monoclinic ordered TiPtS<sub>1.5</sub>Se<sub>2.5</sub> in Pm was studied in optB88-vdW, where its mean atomic volume equals 21.6 Å^3/atom.

Within PET-OMAD-S (machine-learned potential), CaCuO2 in P4/mmm (+1% biaxial strain in the (100) plane) is found to have a strain energy E<sub>s</sub> of 1.549 meV per atom and an avg. in-plane stress (+ = tension) of 2.086 GPa.

hexagonal Au<sub>3</sub>Pd<sub>2</sub>In in P-6m2 was studied in optB88-vdW, where its electronic DOS in a window of about ±0.2 eV centered on the Fermi energy equals 0.396 states/eV per atom.

SrAlSnH in P3m1 was studied in mTASK, where its directional harmonic mean hole mass ⟨1/m<sub>h</sub>*⟩⁻¹ equals 0.185 mₑ.